DFT results

crystal & symmetry & case & method & result \\
\hline
monoclinic Ba3FeSi2O8 & C2/m, no. 12 & - & DFT (r2SCAN) & ρ_calc 5.38 g/cc; energy relative to competing phases 42 meV per atom; E_coh per atom 6.01 eV per atom \\
orthorhombic CaCoC2 & Amm2, no. 38 & - & DFT (r2SCAN) & ρ_calc 4.07 g/cc; energy relative to competing phases 57 meV per atom; E_coh per atom 5.62 eV per atom; electronic DOS g(E_F) 0.11 per eV per atom \\
hexagonal Zn3Ga6AlGe3N13 & P63, no. 173 & - & DFT (r2SCAN) & net spin moment 0.0 μ_B/atom \\
orthorhombic Cs2Pd3S4 & Fmmm, no. 69 & - & DFT (PBEsol) & bulk modulus K 23 GPa \\
tetragonal YCr4Ga8 & I4/mmm, no. 139 & - & DFT (r2SCAN) & shear modulus 54 GPa; tensile modulus 133 GPa \\
Sr5GeTe3 & Cmcm & (131) surface & r²SCAN+rVV10 & γ_surf 0.6 J m⁻² \\
monoclinic InSb3Te6 (20-1) surface & P21/m, no. 11 & - & HSE06, as a correction to r²SCAN+rVV10 & HSE06-calculated ionization energy (IE) 4.92 eV; EA (HSE06, most stable surface) 4.61 eV \\
monoclinic Sr7CuIr16O48 & C2, no. 5 & - & DFT (r2SCAN) & atomic volume 14 Å³ per atom \\